Compound  Space group  Functional  Result
YCo3Ga2  P-62m  r2SCAN  average Bader volume per Y atom 14.8 Å³; average Bader volume per Co atom 14.3 Å³; average Bader volume per Ga atom 16.2 Å³
ZnRuY<sub>2</sub>  P4/mmm, No. 123  r2SCAN  average Bader volume per Y atom 15.7 Å³; average Bader volume per Ru atom 28.6 Å³; average Bader volume per Zn atom 23.3 Å³
AuPd<sub>14</sub>Mn  P4/mmm, No. 123  r2SCAN  average Bader volume per Mn atom 10.9 Å³; average Bader volume per Pd atom 15.3 Å³; average Bader volume per Au atom 16.8 Å³
RbK2IF8  I-4m2  r2SCAN  average Bader volume per Rb atom 24.2 Å³; average Bader volume per K atom 19.5 Å³; average Bader volume per I atom 11.9 Å³; average Bader volume per F atom 15.3 Å³
Pt8Al  I4/mmm  r2SCAN  average Bader volume per Pt atom 16.3 Å³; average Bader volume per Al atom 4.7 Å³
Cr<sub>2</sub>PbKF<sub>9</sub>  Pnma, No. 62  r²SCAN+U  average Bader volume per K atom 19.7 Å³; average Bader volume per Pb atom 20.3 Å³; average Bader volume per Cr atom 7.4 Å³; average Bader volume per F atom 14.2 Å³
Ce<sub>2</sub>Si<sub>2</sub>O<sub>7</sub> (cerium pyrosilicate)  P2<sub>1</sub>/c, No. 14  r²SCAN+U  average Bader volume per Ce atom 18.0 Å³; average Bader volume per Si atom 2.8 Å³; average Bader volume per O atom 16.1 Å³
PtIrZrMg  F-43m, No. 216  r2SCAN  average Bader volume per Mg atom 5.2 Å³; average Bader volume per Zr atom 12.2 Å³; average Bader volume per Ir atom 25.3 Å³; average Bader volume per Pt atom 24.5 Å³